Calculated properties

compound; symmetry; functional; remark; net magnetic moment [μB/atom]
barium manganite; P63mc; RPBE; in its own antiferromagnetic order; 0.0